DFT results

- gas-phase reaction WI2 → WI + I: PBE0-D3(BJ) W-I bond distance to the departing ligand in the reactant complex 2.596 Å, total Wiberg-Mayer bond order to the leaving ligand 1.02, relaxed force constant of the dissociating bond 186 N/m, sum of Bader atomic charges over the leaving ligand in the reactant -0.44 e, ΔE<sub>elec</sub> for dissociation into unrelaxed fragments 326 kJ/mol